Calculated properties

At the DFT (r2SCAN) level, an O atom (bonded to 3 Ga and 1 Zn; 3.04 Å from the defect) at an O vacancy (charge 0; the missing O was bonded to 2 Ga and 1 Zn; nearest metals Ga at 1.5 Å, Ga at 1.6 Å, Zn at 2.2 Å, Zn at 3.6 Å and Zn at 3.6 Å) in amorphous In-Ga-Zn oxide (In:Ga:Zn = 1:4:1) (remark: not checked against measurements; a learned potential made the glass; with the core hole its sign may differ) shows an initial-state contribution to the O 1s binding energy shift from the average over O atoms in the defect-free film of -0.26 eV and an O 1s binding energy shift in the initial-state approximation, relative to the same atom without the defect of -0.13 eV.
According to DFT (r2SCAN), an O atom (bonded to 3 In and 1 Ga; 2.65 Å from the defect) at an O vacancy with one H 2.6 Å away (charge -1; as H on metal; the missing O was bonded to 3 In and 1 Zn; the metals nearest to the vacant site are Ga at 1.7 Å, In at 1.7 Å, In at 2.5 Å, In at 2.9 Å and Zn at 3.2 Å) in a-InGaZnO (In:Ga:Zn = 4:1:1) (remark: not checked against measurements; a learned potential made the glass; metals trap two of the electrons, and in HSE06 such forms are almost never as stable as charge +1; without the cell's charged background, about 0.2 eV higher per unit of positive charge; with the core hole its sign may differ) has an initial-state contribution to the O 1s binding energy shift from the average over O atoms in the defect-free film of 0.10 eV and an O 1s binding energy shift in the initial-state approximation, relative to the same atom without the defect of -0.08 eV.